Computed values

bare Rh(111) surface, C atom (bonded to H, 2 C and Ru; C-C 1.49 to 1.50 Å, C-Ru 2.16 Å) of intact adsorbed RuCp2, coverage 1.01 per nm² by PBEsol ΔSCF on r2SCAN+rVV10 geometries (remark: its lab check passed, but had no case like this; partly dissociated, with a bond stretched by over 18%; at best metastable, as a reacted form is lower) => C 1s core-level binding energy relative to EF (calibrated against one experimental peak) 283.83 eV